L12 Zr3Al: calculated and measured properties

Band gap. Calculations give 0.00 eV with LDA (VWN), 0.00 eV with PBE+SOC, 0.00 eV with PBEsol+SOC, 0.00 eV with AM05, 0.00 eV with BLYP, 0.00 eV with r²SCAN+rVV10, 0.00 eV with GGA-PBE, 0.00 eV with GGA-PBEsol, 0.00 eV with LDA, 0.00 eV with revPBE, 0.00 eV with LAK, 0.00 eV with WC and 0.00 eV with r²SCAN. In the lab it is 0 eV (a metal, no gap).

Young's modulus. Calculations give 151 GPa with revTPSS, 154 GPa with r²SCAN+D3, 151 GPa with AM05, 153 GPa with LDA, 146.7 GPa with GGA-PBEsol, 148 GPa with MS2, 154 GPa with PBE0, 157 GPa with HSE, 127.3 GPa with MACE-MPA-0 (machine-learned potential), 140 GPa with GGA-PBE, 150 GPa with r²SCAN+D4, 149 GPa with r²SCAN, 137 GPa with revPBE and 149 GPa with vdW-DF-cx. In the lab it is 135 GPa (L1_2).

Density. Calculations give 5.95 g/cm³ with r²SCAN, 6.01 g/cm³ with r²SCAN+rVV10, 6.153 g/cm³ with GGA-PBEsol and 5.938 g/cm³ with GGA-PBE. Measurements give 5.971 g/cm³ (X-ray density).